Simulation summary

HISS run on NiBiO4 (I41md) finished: largest local spin magnetic moment μ_spin = 1.071 μ_B
HSE06 run on (001) gadolinium orthoniobate surface (I41/a, tetragonal), t_film = 5.5 Å finished: largest local spin magnetic moment μ_spin = 6.912 μ_B